{"formula": "hexagonal CaZnGe(10-10) surface", "sg": "P-62m", "case": "film 6.0 angstroms in thickness", "xc": "PBEsol", "work function [eV]": 3.13}
{"formula": "orthorhombic MgZrCo(110) surface", "sg": "Cmcm", "case": "film 12.4 angstroms in thickness", "xc": "BEEF-vdW", "work function [eV]": 3.04}
{"formula": "TiRh5", "sg": "Cmmm", "case": "(100) surface, 3.8 Å film", "xc": "HSE06", "work function [eV]": 4.67}
{"formula": "D03 Ta3W(110) surface", "case": "film 4.6 angstroms in thickness", "xc": "HSE06", "work function [eV]": 4.63}
{"formula": "CrRh2", "case": "thin (010)-oriented layer, film thickness ca. 14 Å, Miller–Bravais indices {10-10} in the hexagonal parent, Ir substitution at the outermost Rh positions", "xc": "HSEsol", "work function [eV]": 5.71}
{"formula": "IrRhIn2", "sg": "Fm-3m", "case": "(110) surface, 6.8 Å film", "xc": "r2SCAN+SOC", "work function [eV]": 4.74}
{"formula": "monoclinic TiVSi4(001) surface", "sg": "C2/m", "case": "film 14.2 angstroms in thickness", "xc": "r2SCAN+rVV10", "work function [eV]": 4.39}
{"formula": "tetragonal TiNb2Mo3(110) surface", "sg": "P4/mmm", "case": "film 6.7 angstroms in thickness", "xc": "PBEsol", "work function [eV]": 4.68}